First-principles data

[LAK on r²SCAN geometries] non-crystalline In–Ga–Zn oxide with [In]:[Ga]:[Zn] = 1:2:1, O atom (neighbours Zn at 1.99 Å (which has 5 O), In at 2.07 Å (5 O), In at 2.10 Å (6 O); 3.23 Å from the defect) at an O vacancy (charge +1; the missing O was bonded to 1 In and 2 Ga; nearest metals Ga at 1.7 Å, In at 2.0 Å, Ga at 2.4 Å, Zn at 2.7 Å and Ga at 3.6 Å) (remark: not checked against measurements; a learned potential made the glass; this form is never the stable one in HSE06): Fermi contact coupling A_iso of ¹⁷O = -26.7 MHz, smallest-magnitude principal value of the ¹⁷O hyperfine tensor = -18.5 MHz, intermediate-magnitude ¹⁷O A-tensor principal component = -18.7 MHz, largest-magnitude principal value of the ¹⁷O hyperfine tensor = -43.0 MHz
[LAK on r²SCAN geometries] a-InGaZnO₄ at a low density of 5.53 g/cm³, O atom (neighbours In at 2.05 Å (which has 5 O), In at 2.11 Å (4 O), In at 2.12 Å (6 O); 3.26 Å from the defect) at an O vacancy (charge +1; the missing O was bonded to 3 In and 1 Ga; nearest metals In at 1.8 Å, Ga at 2.0 Å, In at 2.5 Å, In at 2.6 Å and Zn at 3.2 Å) (remark: not checked against measurements; a learned potential made the glass; this form is never the stable one in HSE06): Fermi contact coupling A_iso of ¹⁷O = -38.5 MHz, smallest-magnitude principal value of the ¹⁷O hyperfine tensor = -27.8 MHz, intermediate-magnitude ¹⁷O A-tensor principal component = -28.2 MHz, largest-magnitude principal value of the ¹⁷O hyperfine tensor = -59.3 MHz
[LAK on r²SCAN geometries] amorphous In-Ga-Zn oxide (In:Ga:Zn = 3:1:1), O atom (neighbours Zn at 2.02 Å (which has 4 O), In at 2.10 Å (5 O), In at 2.32 Å (6 O), In at 2.57 Å (7 O); 2.91 Å from the defect) at an O vacancy (charge +1; the missing O was bonded to 2 In and 1 Ga; nearest metals Ga at 1.9 Å, In at 2.2 Å, In at 2.6 Å, In at 3.5 Å and In at 3.7 Å) (remark: not checked against measurements; a learned potential made the glass; it may ionize in a larger cell; this form is never the stable one in HSE06): Fermi contact coupling A_iso of ¹⁷O = -59.1 MHz, smallest-magnitude principal value of the ¹⁷O hyperfine tensor = -51.9 MHz, intermediate-magnitude ¹⁷O A-tensor principal component = -52.2 MHz, largest-magnitude principal value of the ¹⁷O hyperfine tensor = -73.0 MHz
[DFT (r2SCAN)] amorphous ternary oxide containing indium and zinc in a mole ratio of 1 to 3, O atom (neighbours Zn at 1.97 Å (which has 4 O), Zn at 2.03 Å (4 O), In at 2.19 Å (5 O), In at 2.39 Å (6 O); H at 2.18 Å; 2.18 Å from the defect) at interstitial H (charge 0; as H on metal; nearest metals Zn at 1.7 Å, Zn at 1.9 Å, In at 2.1 Å, In at 2.7 Å and Zn at 3.1 Å) (remark: a learned potential made the glass; the structure isn't a minimum in HSE06; this form is never the stable one in HSE06): Fermi contact coupling A_iso of ¹⁷O = -40.1 MHz, smallest-magnitude principal value of the ¹⁷O hyperfine tensor = -17.2 MHz, intermediate-magnitude ¹⁷O A-tensor principal component = -17.3 MHz, largest-magnitude principal value of the ¹⁷O hyperfine tensor = -85.8 MHz
[LAK on r²SCAN geometries] amorphous ternary oxide containing gallium and zinc in a mole ratio of 1 to 1, O atom (neighbours Ga at 1.81 Å (which has 4 O), Ga at 1.82 Å (3 O), Zn at 2.00 Å (5 O); 3.13 Å from the defect) at an O vacancy (charge +1; the missing O was bonded to 2 Ga and 1 Zn; nearest metals Ga at 1.9 Å, Zn at 2.2 Å, Ga at 2.9 Å, Ga at 3.0 Å and Ga at 3.6 Å) (remark: not checked against measurements; a learned potential made the glass; this form is never the stable one in HSE06): Fermi contact coupling A_iso of ¹⁷O = -40.6 MHz, smallest-magnitude principal value of the ¹⁷O hyperfine tensor = -23.6 MHz, intermediate-magnitude ¹⁷O A-tensor principal component = -23.9 MHz, largest-magnitude principal value of the ¹⁷O hyperfine tensor = -74.2 MHz
[HSE06 on r²SCAN geometries] amorphous ternary oxide containing gallium and zinc in a mole ratio of 1 to 5, O atom (neighbours Zn at 1.93 Å (which has 3 O), Zn at 2.03 Å (4 O), Zn at 2.07 Å (3 O), Zn at 2.14 Å (4 O); 3.1 Å from the defect) at an O vacancy holding one H (charge 0; as H on metal; the missing O was bonded to 4 Zn; nearest metals Zn at 1.7 Å, Zn at 2.1 Å, Zn at 2.2 Å, Zn at 2.7 Å and Ga at 3.2 Å) (remark: not checked against measurements; a learned potential made the glass; it may ionize in a larger cell; this form is never the stable one in HSE06): Fermi contact coupling A_iso of ¹⁷O = -130 MHz, smallest-magnitude principal value of the ¹⁷O hyperfine tensor = -122 MHz, intermediate-magnitude ¹⁷O A-tensor principal component = -123 MHz, largest-magnitude principal value of the ¹⁷O hyperfine tensor = -144 MHz
[HSE06 on r²SCAN geometries] non-crystalline In–Ga–Zn oxide with [In]:[Ga]:[Zn] = 3:2:1, O atom (neighbours Ga at 1.80 Å (which has 3 O), In at 2.13 Å (6 O), In at 2.61 Å (6 O); 3.09 Å from the defect) at an O vacancy (charge +1; the missing O was bonded to 2 In and 2 Ga; nearest metals Ga at 1.8 Å, Ga at 1.9 Å, In at 2.2 Å, In at 2.4 Å and Ga at 3.5 Å) (remark: not checked against measurements; a learned potential made the glass; this form is never the stable one in HSE06): Fermi contact coupling A_iso of ¹⁷O = -46.8 MHz, smallest-magnitude principal value of the ¹⁷O hyperfine tensor = -32.9 MHz, intermediate-magnitude ¹⁷O A-tensor principal component = -33.5 MHz, largest-magnitude principal value of the ¹⁷O hyperfine tensor = -74.0 MHz
[DFT (r2SCAN)] non-crystalline In–Ga–Zn oxide with [In]:[Ga]:[Zn] = 3:1:2, O atom (neighbours Ga at 1.85 Å (which has 3 O), In at 2.17 Å (6 O), In at 2.22 Å (6 O); 3.18 Å from the defect) at an O vacancy (charge +1; the missing O was bonded to 2 In, 1 Ga and 1 Zn; nearest metals Ga at 1.8 Å, In at 2.2 Å, In at 2.6 Å, Zn at 2.7 Å and Ga at 3.7 Å) (remark: not checked against measurements; a learned potential made the glass; it may ionize in a larger cell; this form is never the stable one in HSE06): Fermi contact coupling A_iso of ¹⁷O = -45.8 MHz, smallest-magnitude principal value of the ¹⁷O hyperfine tensor = -35.4 MHz, intermediate-magnitude ¹⁷O A-tensor principal component = -35.8 MHz, largest-magnitude principal value of the ¹⁷O hyperfine tensor = -66.2 MHz
[DFT (r2SCAN)] amorphous In-Ga-Zn oxide (In:Ga:Zn = 5:1:6), O atom (neighbours In at 2.09 Å (which has 5 O), In at 2.15 Å (6 O), In at 2.36 Å (5 O), In at 2.41 Å (5 O); 3.05 Å from the defect) at an O vacancy (charge +1; the missing O was bonded to 2 In and 2 Zn; nearest metals In at 2.0 Å, Zn at 2.0 Å, In at 2.5 Å, Zn at 2.7 Å and Zn at 3.1 Å) (remark: not checked against measurements; a learned potential made the glass; it may ionize in a larger cell; this form is never the stable one in HSE06): Fermi contact coupling A_iso of ¹⁷O = -90.0 MHz, smallest-magnitude principal value of the ¹⁷O hyperfine tensor = -83.0 MHz, intermediate-magnitude ¹⁷O A-tensor principal component = -84.0 MHz, largest-magnitude principal value of the ¹⁷O hyperfine tensor = -103 MHz
[HSE06 on r²SCAN geometries] non-crystalline In–Ga–Zn oxide with [In]:[Ga]:[Zn] = 1:1:4, O atom (neighbours Ga at 1.86 Å (which has 3 O), Zn at 1.95 Å (4 O), Zn at 1.95 Å (4 O); 3.2 Å from the defect) at an O vacancy (charge +1; the missing O was bonded to 1 In, 1 Ga and 2 Zn; nearest metals Ga at 1.8 Å, Zn at 2.0 Å, In at 2.5 Å, Zn at 2.6 Å and Ga at 3.2 Å) (remark: not checked against measurements; a learned potential made the glass; this form is never the stable one in HSE06): Fermi contact coupling A_iso of ¹⁷O = -44.5 MHz, smallest-magnitude principal value of the ¹⁷O hyperfine tensor = -32.3 MHz, intermediate-magnitude ¹⁷O A-tensor principal component = -32.5 MHz, largest-magnitude principal value of the ¹⁷O hyperfine tensor = -68.6 MHz
[LAK on r²SCAN geometries] amorphous ternary oxide containing indium and gallium in a mole ratio of 1 to 2, O atom (neighbours Ga at 1.81 Å (which has 3 O), Ga at 2.04 Å (5 O), In at 2.19 Å (5 O); 2.83 Å from the defect) at an O vacancy (charge +1; the missing O was bonded to 4 Ga; nearest metals Ga at 1.9 Å, Ga at 2.3 Å, Ga at 2.3 Å, Ga at 2.4 Å and Ga at 3.2 Å) (remark: not checked against measurements; a learned potential made the glass; this form is never the stable one in HSE06): Fermi contact coupling A_iso of ¹⁷O = -30.4 MHz, smallest-magnitude principal value of the ¹⁷O hyperfine tensor = -16.4 MHz, intermediate-magnitude ¹⁷O A-tensor principal component = -17.2 MHz, largest-magnitude principal value of the ¹⁷O hyperfine tensor = -57.5 MHz
[DFT (r2SCAN)] amorphous ternary oxide containing gallium and zinc in a mole ratio of 5 to 1, O atom (neighbours Ga at 1.84 Å (which has 4 O), Ga at 1.89 Å (3 O), Ga at 1.94 Å (5 O); 2.78 Å from the defect) at an O vacancy (charge +1; the missing O was bonded to 3 Ga; nearest metals Ga at 1.6 Å, Ga at 2.3 Å, Ga at 2.5 Å, Ga at 2.9 Å and Ga at 3.3 Å) (remark: not checked against measurements; a learned potential made the glass; it may ionize in a larger cell; this form is never the stable one in HSE06): Fermi contact coupling A_iso of ¹⁷O = -70.6 MHz, smallest-magnitude principal value of the ¹⁷O hyperfine tensor = -64.4 MHz, intermediate-magnitude ¹⁷O A-tensor principal component = -64.7 MHz, largest-magnitude principal value of the ¹⁷O hyperfine tensor = -82.7 MHz
[DFT (r2SCAN)] non-crystalline In–Ga–Zn oxide with [In]:[Ga]:[Zn] = 2:1:1, O atom (neighbours Ga at 1.98 Å (which has 4 O), Zn at 2.02 Å (3 O), In at 2.17 Å (5 O), In at 2.25 Å (6 O); 2.52 Å from the defect) at an O vacancy (charge +1; the missing O was bonded to 2 In and 2 Zn; nearest metals Zn at 1.9 Å, Zn at 2.0 Å, In at 2.4 Å, In at 2.5 Å and Ga at 3.3 Å) (remark: not checked against measurements; a learned potential made the glass; it may ionize in a larger cell; this form is never the stable one in HSE06): Fermi contact coupling A_iso of ¹⁷O = -81.0 MHz, smallest-magnitude principal value of the ¹⁷O hyperfine tensor = -75.0 MHz, intermediate-magnitude ¹⁷O A-tensor principal component = -75.0 MHz, largest-magnitude principal value of the ¹⁷O hyperfine tensor = -94.0 MHz
[DFT (r2SCAN)] non-crystalline In–Ga–Zn oxide with [In]:[Ga]:[Zn] = 4:1:1, O atom (neighbours Zn at 1.96 Å (which has 4 O), Zn at 2.10 Å (5 O), In at 2.12 Å (4 O), In at 2.22 Å (6 O); 3.19 Å from the defect) at an O vacancy (charge +1; the missing O was bonded to 3 In and 1 Zn; nearest metals In at 2.0 Å, In at 2.3 Å, Zn at 2.4 Å, In at 2.4 Å and Zn at 3.2 Å) (remark: not checked against measurements; a learned potential made the glass; it may ionize in a larger cell; this form is never the stable one in HSE06): Fermi contact coupling A_iso of ¹⁷O = -39.5 MHz, smallest-magnitude principal value of the ¹⁷O hyperfine tensor = -31.9 MHz, intermediate-magnitude ¹⁷O A-tensor principal component = -32.2 MHz, largest-magnitude principal value of the ¹⁷O hyperfine tensor = -54.5 MHz
[LAK on r²SCAN geometries] non-crystalline In–Ga–Zn oxide with [In]:[Ga]:[Zn] = 1:1:2, O atom (neighbours Zn at 1.87 Å (which has 3 O), Zn at 1.97 Å (4 O), In at 2.05 Å (6 O); 4.19 Å from the defect) at an O vacancy holding one H (charge 0; as H on metal; the missing O was bonded to 1 Ga and 2 Zn; nearest metals Ga at 1.8 Å, Zn at 2.1 Å, Zn at 2.7 Å, Zn at 2.8 Å and Zn at 3.7 Å) (remark: not checked against measurements; a learned potential made the glass; it may ionize in a larger cell; this form is never the stable one in HSE06): Fermi contact coupling A_iso of ¹⁷O = -61.8 MHz, smallest-magnitude principal value of the ¹⁷O hyperfine tensor = -51.0 MHz, intermediate-magnitude ¹⁷O A-tensor principal component = -51.2 MHz, largest-magnitude principal value of the ¹⁷O hyperfine tensor = -83.1 MHz
[DFT (r2SCAN)] amorphous In-Ga oxide (In:Ga = 1:1), O atom (neighbours In at 2.14 Å (which has 6 O), In at 2.16 Å (4 O), In at 2.21 Å (5 O); 2.85 Å from the defect) at an O vacancy (charge +1; the missing O was bonded to 2 In and 1 Ga; nearest metals In at 2.1 Å, In at 2.3 Å, Ga at 3.3 Å, In at 3.4 Å and In at 3.6 Å) (remark: not checked against measurements; a learned potential made the glass; it may ionize in a larger cell; this form is never the stable one in HSE06): Fermi contact coupling A_iso of ¹⁷O = -62.4 MHz, smallest-magnitude principal value of the ¹⁷O hyperfine tensor = -53.1 MHz, intermediate-magnitude ¹⁷O A-tensor principal component = -53.3 MHz, largest-magnitude principal value of the ¹⁷O hyperfine tensor = -80.7 MHz